We ran PBEsol on HSE06 geometries on Sn_Hf–Si_Hf in monoclinic hafnium(IV) oxide in P2_1/c (charge +1, spin 1/2, about C1 symmetry, nucleus: O with 4 Hf at 2.14 to 2.31 Å, 2.48 Å from the atom with the most spin) and found that its isotropic ¹⁷O hyperfine constant A_iso is -13.2 MHz, its anisotropic ¹⁷O hyperfine coupling constant b (A∥ = a + 2b) is -9.74 MHz, its ¹⁷O NQCC is -0.88 MHz and its N↑ − N↓ in the atom's Voronoi cell is 0.060 electrons.

We ran r2SCAN molecular dynamics on one impact of a neutral 25 eV Cl atom on reorganized amorphous Si3N4 network with fluorine and NH present (incident along the normal, on a line that passes 1.77 Å from H 0.7 Å above the top and 1.30 Å from N at the top, slab at 0 K, depths below the host's highest atom, negative above it) (remark: one trajectory, not a mean; a learned potential made the glass) and found that its kinetic energy of the target slab 0.8 fs into the simulation is 0.00 eV, its kinetic energy of the target slab 6.1 fs into the simulation is 0.01 eV, its kinetic energy of the target slab 11.5 fs into the simulation is 0.04 eV, its kinetic energy of the target slab 16.9 fs into the simulation is 0.32 eV, its kinetic energy of the target slab 23.4 fs into the simulation is 2.50 eV and its kinetic energy of the target slab 31.1 fs into the simulation is 7.86 eV.

We ran r2SCAN meta-GGA on an H atom (neighbours Ga at 1.52 Å (which has 3 O), In at 2.10 Å (4 O); nearest O at 2.52 and 2.52 Å) at an O vacancy holding one H (charge -1; as H on metal; the missing O was bonded to 1 In and 2 Ga; nearest metals In at 1.7 Å, Ga at 1.9 Å, Ga at 1.9 Å, Ga at 3.2 Å and Ga at 3.6 Å) in amorphous oxide with a metal composition of In:Ga:Zn = 1:4:1 (remark: such values missed their lab check, which had only other elements; a learned potential made the glass; metals trap two of the electrons, and in HSE06 such forms are almost never as stable as charge +1) and found that its ²H quadrupole coupling constant C_Q is 0.098 MHz and its η (EFG) is 0.13.

When Ti_Zr–Ca_Zr in m-zirconium(IV) oxide (charge -2, atom: O with 1 Ti at 1.79 Å, 1 Zr at 2.16 Å and 1 Ca at 2.31 Å, 1.8 Å from the defect) is calculated with HSE06 ΔSCF on r2SCAN geometries (remark: such values missed their lab check), the O 1s XPS chemical shift vs. the equivalent site in the defect-free crystal is -0.40 eV and the O 1s XPS chemical shift vs. the mean of all oxygen sites in the defect-free crystal is -0.65 eV.

We ran LAK on r2SCAN geometries on a Zn atom (bonded to 4 O; 2.36 Å from the defect) at an O vacancy holding two H (charge +2; as one H on metal and a hydroxyl; the missing O was bonded to 2 In and 2 Zn; nearest metals Zn at 1.9 Å, Zn at 1.9 Å, In at 2.6 Å, In at 2.9 Å and Zn at 3.3 Å) in amorphous indium-zinc oxide (1:5 In:Zn) (remark: such values missed their lab check; a learned potential made the glass; the sign means little, as η is near 1) and found that its C_Q(⁶⁷Zn) is 13.2 MHz.

When the reaction Ni(EtCp)2* → Ni(EtCp)* + (EtCp)* on Ni/Si-terminated NiSi(111) precovered with 5.2 Cl per nm² (1.54 nm² cell) is calculated with RPBE//rev-vdW-DF2 (remark: the layer rearranges into a higher form than its reference, and a lower one may exist; the search may have missed a lower arrangement of the layer; a lower path may have been missed; any barrier to entering the layer is left out; DFT didn't follow the whole path; the saddle is mainly another motion than the bond's breaking), the apparent activation energy relative to the gas-phase reactant is 2.18 eV.

When H interstitial in amorphous In-Ga-Zn-O (In:Ga:Zn = 1:1:2) (162-atom sample no. 4) is calculated with DD-PBE0 + transition-state theory with r2SCAN prefactors (remark: a learned potential made the glass; the activation energy is too high, to judge by measurements), the log10 D_eff [cm²/s] (T = 400 °C, EF = CBM, trapping at q = -1) is -12.4.

We ran PW6B95-D3(BJ)//ωB97X-D3(BJ) on the pre-reaction complex of the gas-phase reaction Si(OCH3)3(CH2CH2CH3) + Si(OH)(OSiH3)3 → Si(OH)(OCH3)2(CH2CH2CH3) + Si(OCH3)(OSiH3)3 (singlet; second reactant: a molecular model of a lone silanol; surface modeled: silica) (remark: not checked against measurements) and found that its enthalpy change from the free reactants at 298 K is -55.8 kJ mol⁻¹.

We ran LAK on r2SCAN geometries on GaSb (F-43m) with O on 3.12% of the Sb sites (5.5×10²⁰ cm⁻³) (periodic array of neutral dopants, at the undoped r2SCAN+rVV10 lattice, site symmetry 3m, no spin-orbit coupling) (remark: not checked against measurements; another form is close in energy, and other methods may prefer it; its carriers are neither clearly free nor bound) and found that its calculated mean energy of the in-gap dopant band (VBM = 0) is 0.55 eV, its calculated lower edge of the in-gap impurity band relative to the VBM is 0.00 eV, its calculated E_top − E_VBM for the impurity band in the gap is 0.75 eV, its in-gap impurity band filling is 50 %, its in-gap IB weight on O is 5 % and its contribution from the neighbours of O to the impurity band in the band gap is 27 %.

When the elementary step HCHO* → HCO* + H* on O-covered Mo(110) with 10.7 preadsorbed O atoms per nm² (1.12 nm² cell) is calculated with optB88-vdW//rev-vdW-DF2 (remark: not checked against measurements; the layer rearranges into a lower form than its reference; the layer has a lower arrangement that the search missed), the ΔE_rxn (species adsorbed separately) is -0.09 eV.

We ran rev-vdW-DF2//r2SCAN+rVV10 on the reaction O-SiH2(NHtBu)* + HCOOH → O-SiH2(O2CH)* + tBuNH2 (co-reactant's ligand exchange; following O-H* + SiH2(NHtBu)2 → O-SiH2(NHtBu)* + tBuNH2; the grafted Si is bonded to one O of the surface) on α-cristobalite SiO2(101) surface with 4.9 single silanol groups/nm² (1.63 nm² cell) (remark: not checked against measurements) and found that its adsorption energy E_ads of the reactant (negative = exothermic) is -0.65 eV, its energy of reaction ΔEr (reactants and products both separated) is 0.06 eV and its energy of reaction ΔEr at the most favourable site studied (reactants and products both separated) is -0.15 eV.

When P-doped SnO2 (P42/mnm, 2.08% of Sn sites substituted, 5.7×10²⁰ cm⁻³) (periodic array of neutral dopants, at the undoped r2SCAN lattice) is calculated with r2SCAN meta-GGA (remark: not checked against measurements), the SOC-induced change in EF − E_CBM (undoped host, rigid-band approximation, same electron concentration) is -0.001 eV.

When the reaction SiCl* → Cl* + Si* on Si-terminated TaSi2(10-12) precovered with 11.8 Si per nm² (1.53 nm² cell) is calculated with harmonic transition-state theory on rev-vdW-DF2 (remark: this method missed its lab check on clean surfaces' barriers; the surface itself rearranges; the layer rearranges into a higher form than its reference, and a lower one may exist), the decadic logarithm of the forward rate coefficient in s⁻¹ at 200 °C is 4.2, the decadic logarithm of the forward rate coefficient in s⁻¹ at 300 °C is 5.7, the decadic logarithm of the forward rate coefficient in s⁻¹ at 400 °C is 6.7 and the log10 of the reverse rate coefficient in s⁻¹ per surface site at 300 °C, for unit coverages of the reacting species is 3.3.

We ran HISS on Cu_In in cubic indium monophosphide in F-43m (net spin 2 μB at charge 0 and 1 μB at charge -1) (remark: such values missed their lab check) and found that its vertical PL energy, conduction band electron captured by the defect at q = 0 is 1.31 eV, its E_abs for electron photoemission to the conduction band from q = -1 (vertical) is 1.57 eV, its vertical emission energy for recombination of a valence band hole with the defect in charge state -1 is 0.16 eV and its vertical excitation energy from the VBM to the defect level, initial charge state 0 is 0.42 eV.

We ran rev-vdW-DF2 on the reaction Ni(dmap)* → Ni(CH3N(CH3)CH2C(CH3)O)* + H* on Al-terminated NiAl(100) (dmap: 1-dimethylamino-2-propoxide) (remark: the barrier may be too low, as DFT didn't follow the whole path) and found that its transition-state C–H bond length for the bond being broken is 2.28 angstrom, its absolute value of the transition-state imaginary frequency, frozen slab is 405 cm⁻¹, its net Bader charge on the adsorbate in the activated complex is -2.31 e and its ZPE difference between transition state and initial state is -0.20 eV.

We ran RPBE//r2SCAN+rVV10 on the reaction Mg* + 2 F* + 2 SiCl4(g) → Mg vacancy + MgCl2(g) + 2 SiFCl3(g) at a top Mg atom (originally bonded to 3 O and 3 F) on fluorinated MgO(111), with 13.1 F per nm² (1.22 nm² cell) (remark: r2SCAN+rVV10 missed its lab check on which materials etch) and found that its overall reaction energy, normalised to the number of atoms removed is 3.83 eV.